DFT results

Q: What does HISS+SOC give for a neutral S vacancy (site 1 of 3) in HfSn3S7Se (space group R3m) (24-atom cell)?
A: The calculated largest gap near E_F is 0.736 eV and the calculated HOMO-LUMO energy gap ΔE_HL is 0.736 eV.

Task: estimate the hybrid DFT (HSE06) result for the neutral point defect Vac_S (site 2 of 2) in Mg3S2Se (space group Cc) (48-atom supercell).
Answer: calculated largest gap near E_F 2.820 eV and calculated HOMO-LUMO energy gap ΔE_HL 2.820 eV